Compound; Space group; Case; Theory; Average surface energy of the two slab faces [J m-2]; Directionally averaged mean tensile surface stress f [N/m]
SrCaPd2Zn (011); No. 44; terminated by Pd over Sr and, on the other side, terminated by Zn over Pd and Ca; r²SCAN; 0.87; 0.7